First-principles data

[r²SCAN] Ta3Co3C (Fd-3m, #227): calculated density = 13.41 g/cc, decomposition energy (negative if stable) = 57 meV/atom, cohesive energy = 6.82 eV atom⁻¹, DOS at EF = 0.95 per eV per atom
[r²SCAN] W2Mo (Fmmm, #69): calculated density = 16.22 g/cc, decomposition energy (negative if stable) = 6 meV/atom, cohesive energy = 7.19 eV atom⁻¹, DOS at EF = 0.42 per eV per atom
[r²SCAN] K3W2N5 (I4_1, #80): calculated density = 4.71 g/cc, decomposition energy (negative if stable) = -28 meV/atom, cohesive energy = 4.88 eV atom⁻¹
[r²SCAN] TiO(SO4) (C2/c, #15): calculated density = 3.16 g/cc, decomposition energy (negative if stable) = -37 meV/atom, cohesive energy = 5.34 eV atom⁻¹ [experiment: TiO(SO4) (phase not stated): density = 2.96 g/cm³]
[r²SCAN] Zr2Cu2Si3 (Cmcm, #63): calculated density = 6.15 g/cc, decomposition energy (negative if stable) = 46 meV/atom, cohesive energy = 5.33 eV atom⁻¹, DOS at EF = 0.30 per eV per atom
[r²SCAN] Ga2AlSb3 (I-4m2): calculated density = 5.07 g/cc, decomposition energy (negative if stable) = 3 meV/atom, cohesive energy = 3.06 eV atom⁻¹
[r2SCAN+rVV10] CaTe (P63/mmc): calculated density = 4.31 g/cc, decomposition energy (negative if stable) = 42 meV/atom, cohesive energy = 4.24 eV atom⁻¹ [experiment: CaTe (B1, Fm-3m): density = 4.33 g/cm³; CaTe (Fm-3m): cohesive energy = 662 kJ/mol (heats of formation)]
[r²SCAN] TiVI6 (P-31m): calculated density = 4.63 g/cc, decomposition energy (negative if stable) = 4 meV/atom, cohesive energy = 2.99 eV atom⁻¹